Computed values

We ran optB88-vdW on ordered WSe1.5Te0.5 (P3m1) ((0001) biaxial strain, ε = +1%) and found that its hole eff. mass (directional harmonic avg.) is 0.962 m_0, its strain energy is 2.666 meV atom⁻¹ and its average in-plane normal stress (+ tensile, − compressive) is 1.860 GPa. When KYSn2O6 (Amm2) (pressurized to 5 GPa) is calculated with GLLB-SC, the computed energy band gap is 4.01 eV.